At the r²SCAN level, LaIr3Sn4 in P4/mmm (non-spin-polarized) shows a modulus of rigidity of 30 GPa and a Young modulus of 84 GPa. According to r²SCAN, cubic molybdenum monocarbide in Fm-3m has a modulus of rigidity of 162 GPa and a Young modulus of 422 GPa. At the PBE level, PrMn2Si2 in I4/mmm shows a modulus of rigidity of 72.9 GPa and a Young modulus of 181 GPa. At the PBE level, TmIr3B2 in P6/mmm shows a modulus of rigidity of 128.4 GPa and a Young modulus of 329 GPa.